| compound | system | theory | root-mean-square radius of the extra electron's orbital in the relaxed anion [Å] |
|---|---|---|---|
| gaseous MnI(CO)3 | name: tricarbonyliodomanganese | ωB97M-V//ωB97X-D3(BJ) | 1.6 |
| gaseous GaMe(OiPr) | name: isopropoxo(methyl)gallium | ωB97M-V//ωB97X-D3(BJ) | 2.1 |
| gaseous GaMe2Cl | name: chlorodimethylgallium | ωB97M-V//ωB97X-D3(BJ) | 2.2 |
| gaseous IrH(PF3)3 | name: hydridotris(trifluorophosphine)iridium | ωB97M-V//ωB97X-D3(BJ) | 2.0 |